Calculations on the reaction Ru(dmbd)(CO)2* + H2 → RuH(dmbd)(CO)2* + H* (with that H on an atom that held the fragment) on amorphous MoO3 with 4.1 OH per nm² (a model of molybdenum's native oxide), carrying the product of Ru(dmbd)(CO)3 → Ru(dmbd)(CO)2* + CO (1.46 nm² cell, gas at 10 Pa) with transition-state theory on optB88-vdW//r²SCAN+rVV10 (remark: not checked against measurements; from a constrained structure, not a true saddle; its electronic state is in doubt; one patch of a glass that a learned potential made; the adsorbed and transition states count from slightly different forms of the surface; the precursor's own reaction is doubtful; the reference surface relaxed to a lower form; with estimated vibrations) yield an Ea(from adsorbed state, 250 °C) in the Arrhenius rate law of 0.66 eV and a log10 of the forward rate constant from the adsorbed state (s⁻¹) at 250 °C of 7.1.
Calculations on the reaction [C8H17O3P]H* + Hf(NMe2)4 → [C8H17O3P]Hf(NMe2)3* + HNMe2 (Hf(NMe2)4 = tetrakis(dimethylamido)hafnium) at a full inhibitor layer of octylphosphonic acid (bound by OctPO3H2 + NH2* → PC8H18O3* + NH3; 4.3 per nm²) on amorphous Si3N4 with 4.3×10¹⁴ cm⁻² NH2 and 4.3×10¹⁴ cm⁻² NH (lateral cell area 1.16 nm², under 10 Pa of gas) with transition-state theory on ωB97M-V//r²SCAN+rVV10 (remark: not checked against measurements; from a constrained structure, not a true saddle; its edge-sharing tetrahedra may be unusually reactive; one patch of a glass that a learned potential made; the slab has a lower form; with estimated vibrations) yield an Ea(from adsorbed state, 250 °C) in the Arrhenius rate law of 3.51 eV, a log10 of the forward rate constant from the adsorbed state (s⁻¹) at 250 °C of -25.3 and a log10 of the reactive sticking probability at 250 °C of -38.5.
With transition-state theory on HSE06-D3(BJ)//r²SCAN+rVV10, we obtain for the reaction Mo(NtBu)2(NMe2)* + H2 → MoH(NtBu)2* + HNMe2 on hydroxylated monoclinic ZrO2(-111), with 4.5 bridging OH per nm², carrying the product of O-H* + Mo(NtBu)2(NMe2)2 → O-Mo(NtBu)2(NMe2)* + HNMe2 (lateral cell area 1.33 nm², under 10 Pa of gas) (remark: not checked against measurements) an Ea(from adsorbed state, 250 °C) in the Arrhenius rate law of 1.73 eV, a log10 of the forward rate constant from the adsorbed state (s⁻¹) at 250 °C of -6.1, a log10 of the backward rate constant (s⁻¹) at 250 °C of -3.4, an Ea for desorption of the gaseous product (Arrhenius, 250 °C) of 0.79 eV, a base-10 logarithm of the product desorption rate constant in s⁻¹ at 250 °C of 10.0 and a log10 of the reactive sticking probability at 250 °C of -18.8.
With transition-state theory on optB88-vdW//r²SCAN+rVV10, we obtain for the reaction O-H* + Hf(NMe2)4 → O-Hf(NMe2)3* + HNMe2 (Hf(NMe2)4 = tetrakis(dimethylamido)hafnium) at a full inhibitor layer of 3-hexyne (bound by hexyne + H* → C6H11*; 3.1 per nm²) on H/O/TiN(111) with a full O layer on the next-layer N sites and an H:O ratio of 1:3, H sitting on O (lateral cell area 1.62 nm², under 10 Pa of gas) (remark: not checked against measurements; from a constrained structure, not a true saddle; with estimated vibrations) an Ea(from adsorbed state, 250 °C) in the Arrhenius rate law of 5.88 eV, a log10 of the forward rate constant from the adsorbed state (s⁻¹) at 250 °C of -46.7 and a log10 of the reactive sticking probability at 250 °C of -58.3.
With transition-state theory on r²SCAN+rVV10, we obtain for the reaction Ru(EtCp)2 → C14H17Ru* + H* (by C-H scission; Ru(EtCp)2 = bis(ethylcyclopentadienyl)ruthenium) at a full inhibitor layer of butanethiol (bound by BuSH → C4H9S* + H*; 4.4 per nm²) on bare (010) surface plane of NiSi (Pnma indexing, shortest cell edge along b) (lateral cell area 1.13 nm², under 10 Pa of gas) (remark: not checked against measurements; a surface atom is drawn up, over an unknown barrier; from a constrained structure, not a true saddle; the slab has a lower form; with estimated vibrations) an Ea(from adsorbed state, 250 °C) in the Arrhenius rate law of 4.28 eV, a log10 of the prefactor of the reaction from the adsorbed state in s⁻¹ at 250 °C of 13.0, a log10 of the forward rate constant from the adsorbed state (s⁻¹) at 250 °C of -28.2 and a log10 of the reactive sticking probability at 250 °C of -39.5.
Calculations on the reaction O-H* + MoO2(acac)2 → O-MoO2(acac)* + Hacac (MoO2(acac)2 = bis(acetylacetonato)dioxomolybdenum) at a full inhibitor layer of acetylacetone (enol) (bound by Hacac + OH* → C5H7O2* + H2O; 3.6 per nm²), less one molecule per cell, on non-crystalline Al2O3 with 7.2 surface OH groups per square nanometer (lateral cell area 1.11 nm², under 10 Pa of gas) with transition-state theory on optB88-vdW//r²SCAN+rVV10 (remark: not checked against measurements; crowded by its periodic images; from a constrained structure, not a true saddle; one patch of a glass that a learned potential made; the inhibitors move aside, over an unknown barrier; the slab has a lower form; the top may be a constrained point on the way into the layer; with estimated vibrations) yield an Ea(from adsorbed state, 250 °C) in the Arrhenius rate law of 1.16 eV and a log10 of the forward rate constant from the adsorbed state (s⁻¹) at 250 °C of -1.2.
Calculations on the reaction C6H9* + H2O → BuCCH + OH* at a full inhibitor layer of 1-hexyne (bound by BuCCH → C6H9* + ½ H2; 6.1 per nm²) on clean (111) surface of copper (lateral cell area 1.48 nm², under 10 Pa of gas) with transition-state theory on r²SCAN+rVV10 (remark: this method missed its lab check on layers' densities and losses; includes a rearrangement of the surface) yield an Ea(from adsorbed state, 250 °C) in the Arrhenius rate law of 0.58 eV, a log10 of the prefactor of the reaction from the adsorbed state in s⁻¹ at 250 °C of 10.9 and a log10 of the forward rate constant from the adsorbed state (s⁻¹) at 250 °C of 5.3.
Calculations on the reaction Ru(EtCp)2 → RuC14H17* + H* (Ru(EtCp)2 = bis(ethylcyclopentadienyl)ruthenium) at a full inhibitor layer of aniline (bound by aniline → C6H6N* + H*; 1.4 per nm²) on dried a-SiO2 with strained, exposed Si sites and 1.4 free OH/nm² (lateral cell area 1.45 nm², under 10 Pa of gas) with transition-state theory on HSE06-D3(BJ)//r²SCAN+rVV10 (remark: not checked against measurements; one patch of a glass that a learned potential made; the slab has a lower form; with estimated vibrations) yield an Ea(from adsorbed state, 250 °C) in the Arrhenius rate law of 2.51 eV, a log10 of the forward rate constant from the adsorbed state (s⁻¹) at 250 °C of -13.1, a log10 of the backward rate constant (s⁻¹) at 250 °C of 2.1 and a log10 of the site-normalised forward rate (s⁻¹) at 250 °C, reverse step neglected of -18.1.